## In5MgTe8 in #5
r²SCAN+rVV10 results
B/G: 3.57

## CaHf2Ir3 in P4/mmm
r2SCAN results
remark: metallic, and in good metals electrons carry most of the heat
B/G: 2.64
longitudinal sound velocity: 3.81 km s⁻¹
transverse sound velocity: 1.91 km s⁻¹
mean sound velocity vm: 2.15 km s⁻¹
Debye temperature: 242 K
amorphous limit of the lattice thermal conductivity: 0.61 W/(m K)

## Mn4TaSc in #160
r2SCAN results
B/G: 0.90

## RhNi4Ca2Sb3 in #115
r2SCAN results
B/G: 4.69

## Mg3MnPd4 in P4/mmm
r2SCAN results
B/G: 2.26

## Ru3CaB2 in #191
r2SCAN results
B/G: 2.68

## Al4IrRuNi2 in #166
r2SCAN results
B/G: 2.92
transverse sound velocity: 2.82 km s⁻¹
mean sound velocity vm: 3.17 km s⁻¹
Debye temperature: 405 K

## Cr5Si in #65
r2SCAN results
B/G: 1.01

## AlGa4Au3La2 in #115
r2SCAN results
B/G: 3.07

## Ir2Nd2O7 in #227
r2SCAN results
B/G: 2.52

## NiCaN in #131
r2SCAN results
B/G: 1.95
longitudinal sound velocity: 6.72 km s⁻¹
transverse sound velocity: 3.71 km s⁻¹
mean sound velocity vm: 4.13 km s⁻¹
Debye temperature: 503 K
amorphous limit of the lattice thermal conductivity: 1.3 W/(m K)

## Ga2Cu2La in #139
r2SCAN results
B/G: 2.96

## Pt3Ir3Zr10 in #189
r2SCAN results
B/G: 3.36

## Ga3PdLa2 in #69
r2SCAN results
B/G: 3.98

## Mn5CaO7 in #11
r²SCAN+U results
B/G: 2.35
longitudinal sound velocity: 6.45 km s⁻¹
transverse sound velocity: 3.36 km s⁻¹
mean sound velocity vm: 3.76 km s⁻¹
Debye temperature: 500 K
amorphous limit of the lattice thermal conductivity: 1.5 W/(m K)

## NbCa2O4 in #55
r2SCAN results
B/G: 2.04
longitudinal sound velocity: 7.30 km s⁻¹
transverse sound velocity: 3.97 km s⁻¹
mean sound velocity vm: 4.43 km s⁻¹
Debye temperature: 566 K
amorphous limit of the lattice thermal conductivity: 1.6 W/(m K)